compound; symmetry; functional; r2SCAN electronic dielectric constant; experimental value
tetragonal copper aluminum tin sulfide (CuAlSnS4); I-4; r²SCAN; 6.42; -
orthorhombic RbLi6(BO3)2F; Pnma; r²SCAN; 2.36; -
orthorhombic Mg2TiO4 (dimagnesium titanate); Pnma; r²SCAN; 3.38; -
Cu3MoAsSe3; R3m; r²SCAN; 8.65; -
orthorhombic strontium niobium oxide (SrNb8O14); Pbam; r²SCAN; 10.95; -
monoclinic Lu7GeNb7WO32; P2; r²SCAN; 4.91; -
orthorhombic Cu3Be2B3Te8; P2221; r²SCAN; 9.94; -
rhombohedral Ca7Cd4Sb4Te5; R-3m; r²SCAN; 8.50; -
orthorhombic barium tantalum arsenide (Ba2TaAs3); Pnma; r²SCAN; 9.44; -
trigonal sodium tin fluoride (NaSn2F9); P-3c1; r²SCAN; 2.05; -
Cu2Ga2Te3Se; C2; r²SCAN; 11.16; -
Ca2MgMoO6; P21/c; r²SCAN; 4.50; -
hexagonal aluminum tantalum nitride (AlTaN2); P63/mmc; r²SCAN; 10.42; -
monoclinic SiO2 (silicon(IV) oxide); C2/m; r²SCAN; 2.18; SiO2 (phase not stated): electronic permittivity 2.3 (from n squared)
monoclinic OsIrSiP7; P21; r²SCAN; 15.00; -
pyrite-type tin(IV) oxide; Pa-3; r²SCAN; 4.77; SnO2 (rutile, P42/mnm): electronic permittivity 3.9